Calculations on the reaction RuOF4(g) + 2 H2O(g) → Ru(s) + 3/2 O2(g) + 4 HF(g) with rev-vdW-DF2 (remark: this method missed its lab check, putting depositions too far uphill) yield a ΔE_elec of reaction of 2.55 eV, a Gibbs reaction energy at 200 °C, all gases at 1 bar each of 0.82 eV, a Gibbs reaction energy at 300 °C, all gases at 1 bar each of 0.49 eV and a Gibbs reaction energy at 400 °C, all gases at 1 bar each of 0.16 eV.

Calculations on the reaction MoH2(EtCp)2(g) + 4 H2(g) → Mo(s) + 7 C2H4(g) with optB88-vdW//rev-vdW-DF2 (remark: this method missed its lab check, putting depositions too far uphill) yield a ΔE_elec of reaction of 2.27 eV, a Gibbs reaction energy at 200 °C, all gases at 1 bar each of 0.30 eV, a Gibbs reaction energy at 300 °C, all gases at 1 bar each of -0.20 eV and a Gibbs reaction energy at 400 °C, all gases at 1 bar each of -0.67 eV.